* ordered InP0.5Sb0.5 [P-4m2, #115], applied [100]–[001] shear of +3.6%: PET-OMat-S (machine-learned potential) strain-induced change in total energy 3.933 meV per atom, shear stress component 1.073 GPa
* Al4PAs2Sb [Pmm2, #25], [100] axis strained uniaxially by +1.6%: GFN1-xTB (tight binding) strain-induced change in total energy 1.378 meV per atom, uniaxial stress (tension positive) 1.224 GPa
* VFeCoGe [F-43m], -2.25% uniaxial strain along [111]: PET-OMat-S (machine-learned potential) strain-induced change in total energy 5.222 meV per atom, uniaxial stress (tension positive) -6.367 GPa
* ordered Hf0.4Zr0.6O2 [C2/m, #12], applied [001]–[010] shear of +3%: SevenNet-0 (machine-learned potential) strain-induced change in total energy 2.088 meV per atom, shear stress component 1.998 GPa
* Sr2SnTiO6 [Fm-3m, #225], [110] axis strained uniaxially by -1.2%: rigid-ion Morse (force field) strain-induced change in total energy 1.415 meV per atom, uniaxial stress (tension positive) -2.988 GPa
* ordered Ge1.5Si1.5N4 [P-6, #174], under uniaxial strain of +3% in the [1-100] direction, other dimensions fixed: PBEsol (remark: doubtful) strain-induced change in total energy 10.13 meV per atom
* β-Sn3N4 [P63/m, #176], [0001] axis strained uniaxially by +2%: PBE strain-induced change in total energy 4.391 meV per atom, uniaxial stress (tension positive) 3.956 GPa
* alpha-quartz GeO2, under biaxial strain of +1% in the (10-10) plane: PET-OMat-S (machine-learned potential) strain-induced change in total energy 0.827 meV per atom, average in-plane stress (tensile positive) 0.888 GPa
* ordered Cd0.5Zn0.5Cl2, isolated sheet, +3.6% equibiaxial in-plane strain: MACE-MPA-0 (machine-learned potential) strain-induced change in total energy 13.48 meV per atom, mean in-plane stress (σ_xx + σ_yy)/2 (negative in compression) 1.335 N/m
* NaCl-type InSb, [111] axis strained uniaxially by +1%: r²SCAN strain-induced change in total energy 0.061 meV per atom, uniaxial stress (tension positive) 0.166 GPa
* Sb2STe2 [R3m], -0.5% biaxial strain in the (0001) plane: LDA strain-induced change in total energy 0.375 meV per atom, average in-plane stress (tensile positive) -0.436 GPa
* sinoite (Si2N2O), under biaxial strain of -2% in the (001) plane: PBE strain-induced change in total energy 7.911 meV per atom, average in-plane stress (tensile positive) -5.245 GPa